DFT results

At the transition-state theory on rev-vdW-DF2//r2SCAN+rVV10 (no better than guessing on published processes) level, the initial uptake of (diisopropylamino)silane after the inhibitor aniline (100 Pa; a layer with a one-molecule gap in each cell wherever it stays) on W(110) (bare) against a-Si3N4 terminated by NH2 at 4.3 per nm² and NH at 4.3 per nm² (precursor pressure of 10 Pa) (remark: this method missed its lab check on sticking probabilities; first steps on ideal surfaces, not a film's selectivity; one patch of a glass that a learned potential made; the slab has a lower form; this approach missed its lab check on selectivity; uptake on Si3N4 may be too low; uptake on W(110) may be too high) shows a log10 of the uptake rate on W(110) over that on Si3N4 (150 °C) of 13.3, a log10 of the uptake rate on W(110) over that on Si3N4 (250 °C) of 12.0 and a log10 of the uptake rate on W(110) over that on Si3N4 (350 °C) of 11.1.